r2SCAN meta-GGA predicts that trigonal CaTiTeO₆ (space group P3̄1c, no. 163) has a computed band gap of 3.18 eV.

r2SCAN shifted to the HSE06 gap gives tetragonal RbIF₈ (space group P4/nmm, no. 129) a direct optical absorption onset E_onset at 1 μm⁻¹ of 4.77 eV, a computed offset of the absorption onset above the band gap of 0.81 eV, a direct optical absorption onset E_onset at 10 μm⁻¹ of 5.12 eV, an optical absorption coefficient for vertical transitions at a wavelength of 589 nm of 0.00 per μm and a theoretical maximum power conversion efficiency of a 0.5 μm thick solar cell from direct absorption of 0.0 %.

r2SCAN meta-GGA predicts that monoclinic Mn₂Te₃ (space group P2₁/m, no. 11) has a number of electrons in occupied 3d states per Mn atom of 5.4, an occupied Mn 3d band centre relative to EF of -3.71 eV, a number of electrons in occupied 5s states per Te atom of 1.9, an occupied Te 5s band centre relative to EF of -11.40 eV, a number of electrons in occupied 5p states per Te atom of 4.6 and an occupied Te 5p band centre relative to EF of -2.96 eV.

r2SCAN+U shifted to the HSE06 gap gives Na2FeH2F8 (space group C2/m) a long-wavelength refractive index of 1.55, an electronic part of the relative permittivity (εel) of 2.39, a n at 589 nm of 1.58, an optical anisotropy Δn in the long-wavelength limit of 0.117, an optical birefringence at 589 nm of 0.145 and a νd of 15.

r2SCAN meta-GGA predicts that rhombohedral Zr₂Al₄C₅ (space group R3̄m, no. 166) has a stiffness coefficient c11 of 390 GPa, a stiffness coefficient c12 of 123 GPa, a stiffness coefficient c13 of 80.1 GPa, a stiffness coefficient c33 of 396 GPa, a stiffness coefficient c44 of 132 GPa and a stiffness coefficient c14 of 7.1 GPa.

r2SCAN+rVV10 gives triclinic C₁₁H₁₂Br₂N₂Pd (space group P1̄, no. 2) an electron DOS mass mde of 6.1 m_0, an effective density of states for electrons at T = 300 K of 3.8e+20 cm^-3, a ΔE to next CB of 0.22 eV, a hole mass of 19 m_0, a DOS effective mass m*_DOS (holes) of 14 m_0 and an effective valence band density of states (300 K) of 1.3e+21 cm^-3.

r2SCAN meta-GGA predicts that tetragonal CaNi₂Ga₂B (space group P4/mmm, no. 123) has a R(450 nm) of 41 %, a R(550 nm) of 48 %, a R(633 nm) of 45 % and a R(650 nm) of 44 %.

r2SCAN meta-GGA predicts that tetragonal Ti₄CoCu (space group P4/mmm, no. 123) has a magnetic moment of 0.11 μB per atom.

r2SCAN meta-GGA gives monoclinic LaNiZn (space group C2/m, no. 12) a ⟨q_Bader⟩(La) of 1.27 e, a ⟨q_Bader⟩(Ni) of -0.86 e and a ⟨q_Bader⟩(Zn) of -0.40 e.

r2SCAN meta-GGA gives hexagonal LiN₃·H₂O (space group P6₃/mcm, no. 193) an electron DOS mass mde of 1.5 m_0, an effective density of states for electrons at T = 300 K of 4.4e+19 cm^-3, a ΔE to next CB of 0.00 eV, a hole mass of 2.2 m_0, a DOS effective mass m*_DOS (holes) of 2.4 m_0 and an effective valence band density of states (300 K) of 9.6e+19 cm^-3.

r2SCAN meta-GGA predicts that monoclinic Sr₃Cu₂Si₄ (space group C2/m, no. 12) has a Cu-site Vzz of 5.57 ×10²¹ V/m², a Cu quadrupolar asymmetry parameter ηQ of 0.36, a magnitude of the Cu quadrupole coupling constant of 29.6 MHz and a highest zero-field quadrupole resonance frequency of the Cu nuclei of 15.1 MHz.

r2SCAN+rVV10 gives rhombohedral K₂BiGaI₆ (space group R3, no. 146) a magnitude of the Ga quadrupole coupling constant of 1.60 MHz and a highest zero-field quadrupole resonance frequency of the Ga nuclei of 0.799 MHz.

r2SCAN+rVV10 gives triclinic C₆H₁₁N₁₅O₆ (space group P1̄, no. 2) a computed band gap of 1.71 eV.

r2SCAN+rVV10 gives orthorhombic RbHgTe (space group Imm2, no. 44) a computed band gap of 0.00 eV.

r2SCAN meta-GGA gives tetragonal CaNiPtGe₂ (space group I4̄m2, no. 119) a real part of the relative permittivity at 633 nm of -2.7 and an ε2 at 633 nm of 9.2.

r2SCAN+rVV10 predicts that triclinic C₂H₈Fe₂N₈O₇S₄ (space group P1̄, no. 2) has a computed band gap of 1.88 eV.

r2SCAN+U shifted to the HSE06 gap predicts that tetragonal CrNbO₄ (space group I4₁md, no. 109) has a direct optical absorption onset E_onset at 1 μm⁻¹ of 3.81 eV, a computed offset of the absorption onset above the band gap of 0.23 eV, a direct optical absorption onset E_onset at 10 μm⁻¹ of 4.00 eV, an optical absorption coefficient for vertical transitions at a wavelength of 589 nm of 0.00 per μm and a theoretical maximum power conversion efficiency of a 0.5 μm thick solar cell from direct absorption of 0.3 %.

r2SCAN meta-GGA predicts that tetragonal K₄Ru₂OF₁₀ (space group I4/mmm, no. 139) has a computed band gap of 0.81 eV.

r2SCAN meta-GGA gives orthorhombic CsH₂F₃ (space group P2₁2₁2₁, no. 19) an atomic volume of 15.8 Å³ per atom.

r2SCAN+U predicts that Cs4CaNi3F12 (space group R-3m) has a spin splitting between the valence band edges of 0.17 eV and an absolute difference between majority- and minority-spin CBM energies of 1.05 eV.

r2SCAN meta-GGA predicts that monoclinic La₃Ni₄Ge₂ (space group C2/m, no. 12) has a number of electrons in occupied 4s states per Ge atom of 1.4, an occupied Ge 4s band centre relative to EF of -8.62 eV, a number of electrons in occupied 4p states per Ge atom of 3.1 and an occupied Ge 4p band centre relative to EF of -2.47 eV.

r2SCAN shifted to the HSE06 gap gives rhombohedral K₂Pb(BO₃)₂ (space group R3̄m, no. 166) a computed offset of the absorption onset above the band gap of 1.42 eV, a direct optical absorption onset E_onset at 10 μm⁻¹ of 4.04 eV, an optical absorption coefficient for vertical transitions at a wavelength of 589 nm of 0.00 per μm and a theoretical maximum power conversion efficiency of a 0.5 μm thick solar cell from direct absorption of 1.4 %.

r2SCAN meta-GGA gives Y2Cu4Ga3Sn (space group P-4m2) a Bader volume averaged over Y sites of 16.3 Å3, a Bader volume averaged over Cu sites of 16.7 Å3, a Bader volume averaged over Ga sites of 18.1 Å3 and a Bader volume averaged over Sn sites of 22.6 Å3.

r2SCAN meta-GGA predicts that tetragonal Na₂CaBiH (space group P4/mmm, no. 123) has a formation energy relative to the convex hull of 23 meV atom⁻¹, a cohesive energy (E_coh) of 2.41 eV/atom, a density ρ of 4.37 g/cm3 and an energy of formation including the spin-orbit interaction of -0.622 eV/atom.